First-principles data

With HSE06, we obtain for Sc5AlN6 (space group P-3m1) a computed max. energy gap near EF of 1.098 eV and a computed energy of the lowest unoccupied state relative to the highest occupied state of 1.098 eV.

Calculations on Nb substituting for Sn (Nb_{Sn}) in rock-salt SnSe (space group Fm-3m, cubic) (doped with 25% niobium) with optB88-vdW (remark: doubtful: the moment doesn't fit the electron count, so bands are partly filled on this k-mesh) yield a net spin magnetization integrated over the cell of 2.872 μ_B and a largest single-site spin moment (m_max) of 2.327 μ_B.

Calculations on a (110) thin film of Ti2CrTe4 (approximately 7 Å thick, indexed in the ordered unit cell, with Se on the outermost Te sites) with PBEsol yield a DOS within ~0.2 eV of EF of 0.598 states/eV per atom, a spin polarization P close to the Fermi level of -6.99 % and a largest single-site spin moment (m_max) of 3.291 μ_B.

Calculations on CoV (space group P63/mmc) with r²SCAN yield a DOS within ~0.4 eV of EF of 1.016 states/eV per atom, a spin polarization P close to the Fermi level of -2.66 % and a largest single-site spin moment (m_max) of 0.885 μ_B.

Calculations on a (100) film of BaCuSF (about 8 Å thick, with Cl for the outermost F) with N12-SX yield an ionisation energy of 5.06 eV.

Calculations on Zr5Sb3 (space group P6_3/mcm, hexagonal) with AM05 yield a DOS within ~0.4 eV of EF of 0.878 states/eV per atom.

Calculations on As substituting for Ge (As_{Ge}) (site 1 of 3) in Rh5Ge7 (space group I4mm, tetragonal) (1 of 21 replaced) with r²SCAN yield a DOS within ~0.4 eV of EF of 0.362 states/eV per atom.

Calculations on the (110) InZnZr2 surface (space group P4/mmm, tetragonal) (6.4 Å slab) with HSE06 yield a computed VBM–CBM gap of 0.00 eV.

With PBEsol, we obtain for CrV2Nb (space group C2/m, monoclinic) a DOS within ~0.4 eV of EF of 1.199 states/eV per atom, a VRH shear modulus G of 31.10 GPa, an E_VRH of 88.82 GPa, an alloy formation enthalpy from the Immm parent compounds V3Cr and Nb3Cr of 36.81 meV per atom, a Voigt-Reuss-Hill Poisson ratio ν_VRH of 0.428 and a longitudinal wave velocity of the polycrystalline aggregate of 5.745 km s⁻¹.

Calculations on the (001) In2Ba3Ge4 surface (space group C2/m, monoclinic) (17.4 Å slab) with LDA yield a WF of 3.82 eV.

With PET-MAD-S 1.6 (machine-learned potential), we obtain for Mo8W2Ta (space group C2/m, monoclinic) a formation energy from the elements of -0.05 eV/atom.

Calculations on Bi2AuRb2Cs3 (space group R-3m, rhombohedral) with PBEsol yield a min. optical phonon freq. at Γ (imag. as negative) of 26.31 cm^-1.

Calculations on RuLaBa2O6 (space group P-1, triclinic) with PBEsol+DMFT (remark: not the ground state) yield a highest long-lived on-site d-electron moment in the paramagnetic (PM) phase of 2.403 μ_B and a largest instantaneous d-shell moment m_inst of 2.711 μ_B.

With r2SCAN+D3(BJ), we obtain for TaHf2SSe5 (space group P3m1, trigonal) a DOS within ~0.4 eV of EF of 0.257 states/eV per atom.

Calculations on rutile IrO2 with LDA yield a DOS within ~0.4 eV of EF of 0.467 states/eV per atom.

Calculations on the (11-20) Cd5S4Se surface (space group R-3m, rhombohedral) (5.8 Å slab) with r²SCAN yield a DOS within ~0.2 eV of EF of 0.246 states/eV per atom.

Calculations on the (11-20) Ni2CoSr surface (space group R-3m, rhombohedral) (6.0 Å slab) with mBEEF (remark: doubtful: it includes the strain energy of another functional's geometry) yield an E_surf of 1.25 J/m^2.

With WC, we obtain for a neutral Sn monovacancy (V_{Sn}) in SnTi3N (space group Cmcm, orthorhombic) (30-atom simulation cell) a DOS within ~0.4 eV of EF of 0.721 states/eV per atom.

With HSE06, we obtain for a neutral H interstitial in SrAg4In8 (space group C2/m) (26-atom cell, from the pure elements) (remark: doubtful: it includes the strain energy of another functional's geometry) a defect formation energy of 0.81 eV.

Calculations on the (110) Al3V2 surface (space group P4/m, tetragonal) (8.5 Å slab) with HISS yield a computed VBM–CBM gap of 0.00 eV.

With PBEsol, we obtain for Ni substituting for Ag (Ni_{Ag}) in AgAu6 (space group P4/mmm, tetragonal) (1 of 4 replaced) a substitutional energy of 0.47 eV.

With DD-PBE0, we obtain for CoPS (space group Pca2_1, orthorhombic) a computed max. energy gap near EF of 1.508 eV and a computed energy of the lowest unoccupied state relative to the highest occupied state of 1.508 eV. Experiment gives CoPS (pyrite-type derivative, tetragonal) a band gap of 0.4 eV (298 K).

Calculations on the (10-11) surface of In3Se2 (space group R-3m) (3.5 Å film) with PBEsol yield a DOS within ~0.2 eV of EF of 0.479 states/eV per atom.

With HISS, we obtain for YFeF6 (space group C2/m) (remark: doubtful) an average electron effective mass of 6.08 mₑ.